RbSrSbCl6 (P312) | PET-OMAD-S+D3(BJ) (machine-learned potential) (remark: doubtful: it relaxed to a cell whose proportions differ from the given one's by over 8%) | shear modulus (Hill average): 3.54 GPa | Young's modulus (Hill average): 9.87 GPa | elastic constant C11: 28.75 GPa | elastic constant C12: 21.05 GPa | elastic constant C13: 11.99 GPa | elastic constant C33: 13.49 GPa
orthorhombic Co₂WTa₃ (Fmm2, No. 42) | EAM (force field) | shear modulus (Hill average): 69.84 GPa | Young's modulus (Hill average): 187.3 GPa | Poisson's ratio (Hill average): 0.341 | longitudinal speed of sound in a polycrystal: 4.354 km/s | transverse speed of sound in a polycrystal: 2.138 km/s | elastic Debye temperature: 288.0 K
monoclinic In₂SSeTe (Cm, No. 8) | DFT (PBEsol) | shear modulus (Hill average): 11.63 GPa | Young's modulus (Hill average): 29.76 GPa | Poisson's ratio (Hill average): 0.279 | longitudinal speed of sound in a polycrystal: 2.705 km/s | transverse speed of sound in a polycrystal: 1.497 km/s
rhombohedral AlIn₄PSb₄ (R3m, No. 160) | PET-OMat-S (machine-learned potential) | shear modulus (Hill average): 20.60 GPa | Young's modulus (Hill average): 53.07 GPa | elastic constant C11: 73.38 GPa | elastic constant C12: 28.50 GPa | elastic constant C13: 22.70 GPa | elastic constant C33: 81.49 GPa
rhombohedral Be₄NaP₃ (R3̄m, No. 166) | PET-OMat-S (machine-learned potential) | shear modulus (Hill average): 48.57 GPa | Young's modulus (Hill average): 118.2 GPa | elastic constant C11: 176.7 GPa | elastic constant C12: 43.37 GPa | elastic constant C13: 24.00 GPa | elastic constant C33: 111.4 GPa
rhombohedral Ti₂ScNaO₆ (R3, No. 146) | DFT (PBEsol) | shear modulus (Hill average): 67.21 GPa | Young's modulus (Hill average): 175.2 GPa | elastic constant C11: 295.1 GPa | elastic constant C12: 130.3 GPa | elastic constant C13: 78.86 GPa | elastic constant C33: 208.0 GPa
chalcopyrite CGSe, at p = 2 GPa | PET-OMAD-S (machine-learned potential) | shear modulus (Hill average): 27.08 GPa | Young's modulus (Hill average): 72.71 GPa | elastic constant C11: 98.49 GPa | elastic constant C12: 66.61 GPa | elastic constant C13: 66.45 GPa | elastic constant C33: 97.37 GPa
Au4Mg3In5 (P-43m) | PET-OMat-S (machine-learned potential) | shear modulus (Hill average): 5.41 GPa | Young's modulus (Hill average): 15.76 GPa | elastic constant C11: 69.61 GPa | elastic constant C12: 58.68 GPa | elastic constant C44: 5.37 GPa | Poisson's ratio (Hill average): 0.458